{"compound": "silicon", "system": "substitutional As complexed with substitutional Pt, energetically preferred configuration in each charge state", "method": "DD-r²SCAN", "lowest principal value of the elastic dipole (positive if it expands the crystal) (charge +1, Fermi level at the valence band top) [eV]": -5.9, "middle principal value of the elastic dipole (positive if it expands the crystal) (charge +1, Fermi level at the valence band top) [eV]": -5.9, "highest principal value of the elastic dipole (positive if it expands the crystal) (charge +1, Fermi level at the valence band top) [eV]": 12.1}
{"compound": "clean germanium (100) surface with p(2×2) dimer buckling", "system": "band of the Ge-N stretch of N bonded to two C and Ge (mixed with the motion of the slab's own bonds; the lower in wavenumber of 2 such; one mode per cell) at the reacting site after the step Hf(NEtMe)4 → Hf(NEtMe)3* + NEtMe*, A_cell = 1.3 nm²", "method": "r²SCAN+rVV10", "remark": "not checked against measurements; the product may have lower forms", "infrared intensity (per cell, field normal to the surface) [km/mol]": 0.9}
{"compound": "amorphous In-Ga-Zn-O (In:Ga:Zn = 2:3:1)", "system": "In atom (bonded to 6 O; 3.97 Å from the defect) at interstitial H (charge -1; as a hydroxyl; nearest metals Zn at 2.3 Å, Zn at 2.4 Å, Ga at 2.5 Å, Ga at 2.6 Å and Zn at 2.7 Å)", "method": "r2SCAN", "remark": "not checked against measurements; a learned potential made the glass; metals trap two of the electrons, and in HSE06 such forms are almost never as stable as charge +1; without the cell's charged background, about 0.2 eV higher per unit of positive charge; with the core hole its sign may differ", "initial-state In 1s binding-energy shift (relative to its element's mean in the defect-free film) [eV]": 0.01, "initial-state In 1s binding-energy shift (relative to the same atom without the defect) [eV]": 0.11}
{"compound": "Al3Ti", "space_group": "I4/mmm", "system": "randomly placed Ti atoms on Al sites, D022 structure, 12.0 per 100 lattice sites, or 16% of the Al sites, begun with parallel moments, atoms at rest, averaged over directions, two spin channels in parallel", "method": "PBEsol + Kubo-Greenwood", "remark": "spin mixing could raise it; from only two cells; relaxed without spin", "residual resistivity [μΩ cm]": 176, "residual resistivity per defect concentration [μΩ cm per % of sites]": 15}